crystal & symmetry & system & method & remark & calculated band gap [eV] \\
\hline
Co2P2O7 & C2/m & spins up-up-down & DFT-HSE06 & - & 4.41 \\
PbZrTi$_2$O$_7$ & #11 & on the lattice of PbHf2ZrO7 & DFT-HSE06 & - & 3.94 \\
P$_4$Ta$_2$O$_{11}$ & #2 & - & mBJ & - & 3.35 \\
Ga$_6$AlSb$_3$As$_4$ & #44 & - & vdW-DF2 & - & 0.00 \\
W$_3$CrB$_4$ & #44 & -1.5% uniaxial strain along [100] & MS-B86bl & - & 0.00 \\
Sr$_2$Ca$_2$SiGe & #74 & - & DFT-PBEsol & - & 0.29 \\
HfSi3O8 & C2/m & - & HSE06@PBE & - & 5.52 \\
TiSn$_2$SSe$_5$ & #156 & on the lattice of HfSn2SSe5 & rev-vdW-DF2 & - & 0.22 \\
LuFeNO & #123 & spins parallel & DFT-HSE06 & doubtful & 0.63 \\
Nb$_3$SnS$_5$Se$_3$ & #156 & - & DFT (LDA) & - & 0.00 \\
Pb$_5$S$_2$SeTe$_2$ & #107 & at 2 GPa & GW (G0W0@HSE06) & - & 0.66 \\
Ru$_2$Al$_3$ & #139 & at 2.5 GPa & DFT-PBEsol & - & 0.00 \\
C18H14O2Se2 & P-1 & - & HSE06+D3(BJ) & - & 1.16 \\
In$_2$AlPAs$_2$ & #44 & - & DFT-PBEsol & - & 0.50 \\
C16H11N3 & P-1 & at 4 GPa & HLE16 & - & 1.79 \\
TiNb$_3$C$_4$ & #25 & on the lattice of TiNb3B4 & DFT-PBEsol & - & 0.00 \\
CoAlSn & I4mm & - & DFT-HSE06 & - & 0.00 \\
GaAl$_3$P$_3$As & #160 & on the lattice of GaAl3P3Sb & TPSS & - & 1.47 \\
Al$_3$MoC$_4$ & #166 & on the lattice of Ti3MoC4 & DFT-PBEsol & - & 0.00 \\
Ba$_2$AuCuAs$_2$ & #187 & at 6 GPa & optPBE-vdW & - & 0.00 \\
GaVO$_4$ & #63 & -1.5% uniaxial strain along [100] & DD-RSH-CAM & - & 6.44 \\
Sn$_4$Ge$_5$Si$_5$ & #160 & +2% biaxial strain in the (0001) plane & DFT-r2SCAN & - & 0.00 \\
Al$_6$TeSe$_2$S$_3$ & #156 & on the lattice of Ga6TeSe2S3 & HSE06+D3 & - & 1.18 \\
C28H22O2S4 & P21/c & at 1 GPa & HSE06+D3(BJ) & doubtful: the cell isn't fully relaxed & 1.71 \\